Calculated properties

Within rVV10, GeSnS3Te (P3m1) (remark: without LO-TO splitting) is found to have a highest optical phonon frequency at Γ of 314 cm-1.